Calculated properties

At the r2SCAN+U level, ZnCrSnF6 (space group Cc, No. 9) shows an effective density of valence states at 300 K of 8.4e+20 per cm³, a distance to the next valence band of its spin of 0.00 eV and a distance to the valence top of the other spin of 1.65 eV.